Within PBE0-D3(BJ)//ωB97X-D3(BJ), gaseous Sb(NMe2) (name: (dimethylamido)antimony) (remark: not checked against measurements; a ground state's spin is unsure) is found to have a vertical ionisation energy (VIE) of 6.91 eV, an adiabatic IP of 6.85 eV, an EA_v of 0.90 eV and an adiabatic electron affinity of 1.01 eV.
Within r²SCAN-D4//ωB97X-D3(BJ), gaseous SnMe3(Me-amd) (name: (N,N'-dimethylacetamidinato)trimethyltin) (remark: not checked against measurements) is found to have a vertical ionisation energy (VIE) of 7.23 eV and an adiabatic IP of 6.91 eV.
gaseous ZnH(CF3) (name: hydrido(trifluoromethyl)zinc) was studied in B2GP-PLYP-D3(BJ)//ωB97X-D3(BJ) (remark: not checked against measurements), where its vertical ionisation energy (VIE) equals 11.07 eV, its adiabatic IP equals 10.18 eV, its adiabatic electron affinity equals 0.26 eV and its vertical detachment energy of the anion equals 1.26 eV.
Within ωB97M-V//ωB97X-D3(BJ), gaseous GaF2Cl (name: chlorodifluorogallium) is found to have a vertical ionisation energy (VIE) of 12.87 eV.